First-principles data

Task: estimate the r2SCAN meta-GGA result for TaV2B4 (Immm).
Answer: mean Bader basin volume (Ta) 10.8 Å³, mean Bader basin volume (V) 9.1 Å³ and mean Bader basin volume (B) 8.6 Å³

Task: estimate the r2SCAN meta-GGA result for Ga$_3$NiY$_2$ (Pmm2).
Answer: unscreened plasma energy of free electrons 4.40 eV, least unscreened plasma energy over polarisations 2.66 eV, lowest plasmon 14.23 eV, plasmonic quality −ε1/ε2 at 633 nm 0.47, sunlight absorbed by an opaque piece 42 % and daylight through a 10 nm film 36 %